compound  space group  method  result
Ba₃YPtRuO₉  #12  r2SCAN meta-GGA  average Bader volume per Ba atom 23.1 Å³; average Bader volume per Y atom 11.6 Å³; average Bader volume per Pt atom 12.1 Å³; average Bader volume per Ru atom 9.7 Å³; average Bader volume per O atom 13.3 Å³
SmGa₂  #191  r2SCAN meta-GGA  real part of the dielectric function at 633 nm 7.6; ε_2 at 633 nm 8.5
wurtzite CuH  -  r2SCAN meta-GGA  size of the H NMR quadrupolar coupling C_Q 0.0028 MHz; highest H NQR frequency 0.0021 MHz
Rb₃Cr₂US₆  #12  r2SCAN meta-GGA  volume per atom 24.0 Å³ per atom